Calculated properties

formula  symmetry  system  theory  remark  result
BiSbTe₃  -  Se_Te (next to 2 Bi and 1 Sb) in a sheet, 1 out of 12  HSE06@PBE  doubtful  ionization potential 5.3 eV
In5AlGa2P3Sb5  Pm  -  PBEsol  -  E_form -0.1 eV per atom
Cu3Ni5  I4/mmm  -  PBE  doubtful  DOS within ~0.4 eV of EF 1.236 states/eV per atom; spin polarization P close to the Fermi level -40.90 %
Sb3GaSe4Te2  -  Br substituting for Se (site 3 of 4) in a sheet, 1 in 8  PBEsol+D3(BJ)  doubtful  electron work function 4.5 eV